Calculated properties

VBPO in No. 129
functional: r²SCAN
reflectance at 589 nm: 32.89 %
refractive index at 589 nm: 2.917
extinction coefficient at 589 nm: 1.429
refractive index at 193 nm: 1.659
extinction coefficient at 193 nm: 1.846

CrCoPt6 in No. 99, -2% biaxial strain in the (001) plane
functional: r2SCAN+rVV10
net magnetic moment: 0.00 μB/atom

Al5N2P2Sb in No. 160
functional: SevenNet-0 (machine-learned potential)
lowest optical phonon at the zone centre (negative if imaginary): 46.79 cm⁻¹

CoPd in No. 51
functional: PBEsol+SOC
net magnetic moment: 1.11 μB/atom
experiment: CoPd (phase not stated): saturation moment per atom = 1.16 μB

Ca2BiInS5 in No. 36
functional: HSE12
computed band gap: 2.68 eV

Mg4AuCu2Al in C2/m, +1.5% shear strain between [100] and [010]
functional: r²SCAN
density of states within about 0.2 eV of the Fermi level: 0.265 states/eV per atom

SrSiVSbO8 in P3
functional: GGA-PBEsol
volume: 12.9 Å³/atom

CTe2 in Cmce, at 0.5 GPa
functional: HSE06+D3
volume: 34.0 Å³/atom